Computed values

SevenNet-l3i5 (machine-learned potential) predicts that ordered SrHf₀.₅Zr₀.₅O₃ (I4/m, #87) (remark: doubtful: the cell and its end members may not have kept one structure) has a mixing energy relative to SrHfO₃ and SrZrO₃ in the I4/mcm structure of -0.398 meV per atom.